When AcPt3 (P63/mmc) is calculated with r2SCAN, the root-mean-square Fermi velocity is 3.31 10⁵ m/s, the plasma frequency along a is 2.87 eV, the plasma frequency along b is 2.87 eV and the plasma frequency along c is 2.87 eV. When hexagonal SrZnOTe (P6_3mc) is calculated with r2SCAN, the net moment is 0.00 μB/atom.